Crystal  System  Method  Remark  Result
interstitial H near the interface of amorphous SiO2 on amorphous InGaZnO4  0.6 Å into the amorphous SiO2 from interface 2, bonded to 1 O at charge +1, bonded to 1 Si at charge -1  HISS  one site in one model; one charge is only metastable; its depth differs with its charge; the same calculation in HSE06 missed its lab check  Et − Ev (+1/-1), a-InGaZnO4 3.83 eV
oxygen vacancy near the a-HfO2/a-InGaZnO4 interface  5.1 Å into the amorphous InGaZnO4 from interface 1, at a site bonded to 2 Ga + 1 In + 1 Zn  TASK  one site in one model; one charge is only metastable; the defect moves or rebonds away from this site; not converged with the cell's size; a lower structure may be missing; the same calculation in HSE06 missed its lab check  Et − Ev (+2/+1), a-InGaZnO4 3.72 eV
vacant O site with NH introduced, near the interface of amorphous Al2O3 on amorphous InGaZnO4  0.2 Å into the amorphous InGaZnO4 from interface 1  TASK  one site in one model; the glass itself may hold the carrier; the passivant doesn't stay bonded at the defect; includes a wider rearrangement of the stack; an unsure charge correction; the same calculation in HSE06 missed its lab check  Et − Ev (+3/0), a-InGaZnO4 0.63 eV